InGaZnO4 in the amorphous phase, O atom (bonded to 1 In, 1 Ga and 2 Zn; 3.51 Å from the defect) at interstitial H (charge -1; as a hydroxyl; nearest metals Zn at 2.2 Å, Zn at 2.3 Å, Ga at 2.4 Å, In at 2.7 Å and In at 3.0 Å) / DFT (r2SCAN) (remark: not checked against measurements; a learned potential made the glass; it may ionize in a larger cell; metals trap two of the electrons, and in HSE06 such forms are almost never as stable as charge +1; includes a lasting rearrangement of the glass; without the cell's charged background, about 0.2 eV higher per unit of positive charge; with the core hole its sign may differ) / O 1s XPS binding energy shift (initial-state approximation) referenced to the mean of all O sites in the defect-free film: -0.18 eV / O 1s BE shift (initial state only, same atom, defective minus pristine): 0.08 eV